formula, case, method, remark, impurity segregation energy with respect to the substitutional position in bulk Al (negative = attractive) [eV]
Mg at the fcc Al Σ13 (510)[001] symmetric tilt boundary, "Al substitutional site, 2.5 Å off the boundary plane, 1 solute/1.22 nm²", r²SCAN, this method missed its lab check, -0.08